Calculated properties

the reaction Ni(CH2CHCH)(Cp)* → Ni(Cp)* + CH2CHCH* on Ni/Si-terminated NiSi(010) (axes b < a < c) by harmonic transition-state theory on RPBE//rev-vdW-DF2 -> log10 of the backward rate constant in site⁻¹ s⁻¹ at 300 °C and unit coverages 0.7
4H-silicon carbide (P6_3mc), Mg incorporated on the Si sublattice neighboring Sc incorporated on the Si sublattice, 4H polytype, charge 0, spin 3/2, on the hexagonal site of Si and the quasi-cubic site of Si, about Cs symmetry, nucleus: C with 3 Si at 1.88 to 1.89 Å and 1 Mg at 2.12 Å, 3.55 Å from the atom with the most spin by hybrid DFT (HSE06) (remark: the ground state is unsure) -> smallest-magnitude principal value of the ¹³C hyperfine tensor -0.37 MHz, ¹³C hyperfine principal value A_2 (intermediate in magnitude) -0.99 MHz, ¹³C hyperfine principal value A_zz (largest in magnitude) 44.5 MHz, core-polarization correction to the ¹³C Fermi-contact hyperfine coupling -18.2 MHz
amorphous form of ZrF4, reaction Zr* + CO(g) → Zr(CO)* at a top Zr atom (originally bonded to 6 F), in-plane supercell area: 1.39 nm2 by rev-vdW-DF2//r2SCAN+rVV10 (remark: not checked against measurements; one site of one small amorphous model) -> ΔE_uptake of the ligand -0.25 eV
monoclinic zirconia (P2_1/c), Cl incorporated on the O sublattice neighboring Sc incorporated on the Zr sublattice, charge -1, spin 1/2, on the O site with 3 Zr at a mean 2.09 Å, about C1 symmetry, nucleus: Zr with 7 O at 2.05 to 2.30 Å, 5.6 Å from the atom with the most spin by PBEsol on HSE06 geometries (remark: not checked against measurements) -> C_Q(⁹¹Zr) -25.1 MHz
H:3C-SiC(001) (2×1 reconstruction), neutral N atom on Si's site, 1.52 nm² simulation cell by r2SCAN+rVV10 (remark: includes a rearrangement of the surface; the dopant has lost some of that site's bonds) -> average N bond length to host neighbours, layer 3 (between dimer rows) 1.58 Å
exchange reaction AlH2F(g) + BH3(g) → AlH3(g) + BH2F(g) by collision-limit rate theory on ωB97M-V//ωB97X-D3(BJ) (remark: not checked against measurements; no saddle was found, and the real rate may be far lower; the pair may be trapped as a complex) -> upper limit to log10 of the reaction efficiency k/k_coll at 100 °C (high-pressure limit) -5.4, upper limit to log10 of the reaction efficiency k/k_coll at 200 °C (high-pressure limit) -4.3, upper limit to log10 of the reaction efficiency k/k_coll at 300 °C (high-pressure limit) -3.6, upper limit to log10 of the reaction efficiency k/k_coll at 400 °C (high-pressure limit) -3.1
aqueous Si-N bond-breaking etch reaction between two HF molecules and the Si(NHSiH3)2(NH2)-NH2 cluster model of SiN_x, microsolvated by 3 additional H2O, c(preassociated etchant) = 1 mol/L, associative path by ωB97M-V/C-PCM//B3LYP-D4 (remark: this method missed its lab check; the change with temperature is unreliable; ωB97M-V's Si-N barriers are far below those from measured etch rates) -> log10 of the per-bond transition state theory rate in s⁻¹ at 80 °C with 1 M preformed etchant complex 7.5
InGaZnO4 (R3m) doped with silicon to 4.9×10²⁰ atoms/cm³ (4% of the zinc sites), crystalline, Ga and Zn in distinct layers, ordered neutral dopants, lattice constants fixed at pristine r2SCAN values, dopant site symmetry m, SOC neglected by LAK on r2SCAN geometries (remark: not checked against measurements) -> ratio of doped to pristine band group velocity at the Fermi level, with supercell folding corrected for 0.99, Bloch spectral weight of the unfolded band at the Fermi level E_F 96 %, Si band character at E_F 0.2 %, band weight on replaced host atom (undoped, at FS) 0.3 %